Computed values

crystal; system; functional; remark; binding energy offset of the hafnium 4f7/2 photoemission peak from the substrate's own peak [eV]
amorphous HfO2 surface with OH at an areal density of 6.7 nm⁻²; "surface Hf atom (bonded to 6 O, and to O of the adsorbate; 3.3 Å below the adsorbate-free surface's top heavy atom; one of 2 alike) beside intact adsorbed Ti(OMe)4, surface coverage 0.84 nm⁻²"; PBEsol ΔSCF on r2SCAN+rVV10 geometries; "its lab check passed, but had no case like this; one small patch, and a learned potential made the glass; a bond of the surface opens; less sure for a transition metal in a compound"; -0.04